First-principles data

FeCd3Se4 (No. 111) was studied in AM05 (remark: doubtful: it includes the strain energy of another functional's geometry), where its formation energy equals -0.39 eV atom⁻¹.
RuCuAl (No. 129) was studied in PBEsol, where its formation energy equals -0.27 eV atom⁻¹.
Within PET-MAD-S 1.6+D3(BJ) (machine-learned potential), KNaLiVTe4 (No. 82) is found to have a formation energy of -0.78 eV atom⁻¹.
Mg2Ni3Si (No. 166) was studied in r2SCAN, where its formation energy equals -0.45 eV atom⁻¹.